At the r2SCAN+rVV10//rev-vdW-DF2 level, RuCl2(CO)3* → RuCl2(CO)2* + CO* on Ru(0001) precovered with 11.8 Si atoms/nm² (simulation cell of 1.02 nm² in the surface plane) (remark: the same calculation in rev-vdW-DF2 missed its lab check on clean surfaces' barriers; the layer has a lower arrangement that the search missed; the barrier may be too high, as the path starts above the reactants' lowest state; the surface itself rearranges; the layer rearranges into a lower form than its reference) shows an apparent activation barrier, referenced to the gas-phase reactant of -2.91 eV and a coverage-induced shift of the transition-state energy from its clean-surface value, both relative to the gas phase of 2.31 eV. According to RPBE//rev-vdW-DF2, the reaction CH3OH* → CH3* + OH* on Ir(111) precovered with 1.9 hfac per nm² (1.61 nm² cell, hfac: hexafluoroacetylacetonate) has an apparent activation barrier, referenced to the gas-phase reactant of 2.58 eV. At the optB88-vdW//rev-vdW-DF2 level, the reaction Cu(hfac)(vtms)* → Cu(vtms)* + hfac* on Al-terminated θ-CuAl2(001) precovered with 13.7 H per nm² (1.83 nm² cell, hfac: hexafluoroacetylacetonate, vtms: vinyltrimethylsilane, SiC5H12) (remark: the same calculation in rev-vdW-DF2 missed its lab check on clean surfaces' barriers; the surface itself rearranges; the layer rearranges into a higher form than its reference, and a lower one may exist; may include a further rebuilding of the surface) shows an apparent activation barrier, referenced to the gas-phase reactant of -3.11 eV. According to optB88-vdW//rev-vdW-DF2, the decomposition of surface-bound MoCl4 to surface-bound MoCl3 and Cl on Mo(321) with 10.8 coadsorbed O atoms per nm² (simulation cell of 1.11 nm² in the surface plane) (remark: the same calculation in rev-vdW-DF2 missed its lab check on clean surfaces' barriers; the layer rearranges into a higher form than its reference, and a lower one may exist) has an apparent activation barrier, referenced to the gas-phase reactant of -3.25 eV and a coverage-induced shift of the transition-state energy from its clean-surface value, both relative to the gas phase of 2.58 eV.